Computed values

At the r2SCAN+rVV10 level, BaCaAuBi (space group F-43m) shows an isochoric specific heat capacity (298 K) of 0.169 J/g·K.
According to r2SCAN meta-GGA, As₂CaGa₂O₇ (space group No. 155) has an isochoric specific heat capacity (298 K) of 0.516 J/g·K.
According to r2SCAN meta-GGA, LiScP2O7 (space group P21) has an isochoric specific heat capacity (298 K) of 0.777 J/g·K.
According to r2SCAN+U, PdCr₂O₆ (palladium chromium oxide) (space group No. 58) has an isochoric specific heat capacity (298 K) of 0.518 J/g·K.
At the r2SCAN meta-GGA level, CNa₂S₃ (space group No. 15) shows an isochoric specific heat capacity (298 K) of 0.807 J/g·K.
According to r2SCAN meta-GGA, Ba₂Sc₂O₅ (barium scandium oxide) (space group No. 46) has an isochoric specific heat capacity (298 K) of 0.421 J/g·K.
According to r2SCAN meta-GGA, MgHgS₂ (magnesium mercury sulfide) (space group No. 33) has an isochoric specific heat capacity (298 K) of 0.314 J/g·K.
At the r2SCAN+U level, LiFe5O8 (space group P4332) shows an isochoric specific heat capacity (298 K) of 0.641 J/g·K.